| Crystal | System | Method | Remark | Result |
|---|---|---|---|---|
| amorphous phase of InGaZnO$_4$ | reaction In-O + H2O → In-OH + H-O of one molecule with one In-O bond, at one 2.19 Å bond picked as typical, with the attacked In bonded to 6 O, and the leaving O to 4 In at angles of 108°, 112° and 139° to the bond, with the molecule beside it, before it reacts | r2SCAN+rVV10 | a learned potential made the glass; other bonds change too | atoms-in-molecules (AIM) charge on the In undergoing attack 1.97 e; AIM charge on the departing oxygen atom -1.26 e; QTAIM charge of the molecule's O atom -1.35 e; transferred-H Bader charge 0.65 e |
| amorphous In2O3 | reaction In-O + H2O → In-OH + H-O of one molecule with one In-O bond, at one 2.02 Å bond picked for a low transition state, with the attacked In bonded to 6 O, and the leaving O to 3 In at angles of 98° and 138° to the bond, before the molecule comes | r2SCAN+rVV10 | a learned potential made the glass | atoms-in-molecules (AIM) charge on the In undergoing attack 1.89 e; AIM charge on the departing oxygen atom -1.27 e |